[HSE06 on r2SCAN geometries] amorphous In-Ga-Zn oxide (In:Ga:Zn = 1:4:1), O atom (bonded to 3 Ga; 2.91 Å from the defect) at an O vacancy holding one H (charge +1; as H on metal; the missing O was bonded to 1 In, 2 Ga and 1 Zn; nearest metals Ga at 1.8 Å, Zn at 2.1 Å, Ga at 2.3 Å, In at 2.4 Å and Ga at 3.5 Å) (remark: such values missed their lab check; a learned potential made the glass): ¹⁷O C_Q = 6.61 MHz
[r²SCAN] a-GaZnO (Ga:Zn = 2:1), O atom (bonded to 2 Ga and 1 Zn; 2.99 Å from the defect) at an O vacancy holding two H (charge 0; as two H on metals; the missing O was bonded to 3 Ga; nearest metals Ga at 1.8 Å, Ga at 2.1 Å, Ga at 2.2 Å, Zn at 3.4 Å and Ga at 3.5 Å) (remark: such values missed their lab check; a learned potential made the glass): ¹⁷O C_Q = 4.69 MHz, asymmetry parameter η of the electric field gradient tensor = 0.54
[r2SCAN with semicore states] a-GaZnO (Ga:Zn = 1:1), O atom (bonded to 4 Zn at 1.90 to 2.18 Å), sample 8, generated by quenching, no defect introduced (remark: such values missed their lab check; a learned potential made the glass): ¹⁷O C_Q = 3.07 MHz
[HSE06 on r2SCAN geometries] non-crystalline In–Ga–Zn oxide with [In]:[Ga]:[Zn] = 2:3:1, O atom (bonded to 1 In and 2 Ga; 2.71 Å from the defect) at an O vacancy holding one H (charge +1; as H on metal; the missing O was bonded to 2 Ga and 1 Zn; nearest metals Ga at 1.7 Å, Ga at 1.7 Å, Zn at 2.6 Å, Ga at 3.5 Å and Zn at 3.5 Å) (remark: such values missed their lab check; a learned potential made the glass; includes a lasting rearrangement of the glass): ¹⁷O C_Q = 5.01 MHz